At the r2SCAN+U level, LiFeO2 in #92 shows a magnetic moment of 0.0 μB/atom. At the DFT (PBE) level, InAs in #194 shows a ρ of 6.53 g/cc, an E_hull (compound itself excluded from the hull) of 242 meV atom⁻¹, a cohesive energy of 2.64 eV atom⁻¹ and a DOS(EF) of 0.43 per eV per atom. Measurements on InAs (F-43m) find a cohesive energy of 604 kJ/mol, or 3.13 eV per atom (298 K, from formation enthalpies). Measurements on InAs (phase not stated) find a density of 5.67 g/cm³ (single crystal, 4 K).